ωB97M-V//ωB97X-D3(BJ) predicts that gaseous CoI (name: cobalt monoiodide) (remark: not checked against measurements; probably a little low, as the bonds to iodine come out too short) has an electron affinity (vertical) of 1.33 eV.